Calculated properties

1. Fe<sub>5</sub>Co(010) slab (Cmmm), slab: large: RPBE H adsorption energy (RPBE) -0.57 eV, N adsorption energy (RPBE) -0.90 eV, RPBE adsorption energy difference E<sub>ads</sub>(H) − E<sub>ads</sub>(N) 0.34 eV
2. Sc3AlN2 (P63/mmc): GGA-PBEsol formation enthalpy -1.52 eV per atom
3. Y4Ge3 (I-43d): revTPSS magnetic moment 0.00 Bohr magnetons per atom
4. ErNiSn (Pnma): r²SCAN (remark: 4f moments left out) magnetic moment 0.00 Bohr magnetons per atom
5. La2Pd3Al2 (Cmcm), (010) surface: r²SCAN work function Φ 3.62 eV
6. Ca2CuZn2P3 (P63/mmc): r²SCAN formation enthalpy -0.91 eV per atom
7. SrRh<sub>4</sub>As<sub>2</sub>(211) slab (P4<sub>2</sub>/mnm): r²SCAN surface energy 1.30 J m⁻²
8. Ca<sub>2</sub>Pd<sub>3</sub>Ge(01-12) slab (R-3m): r2SCAN+rVV10 surface energy 1.22 J m⁻²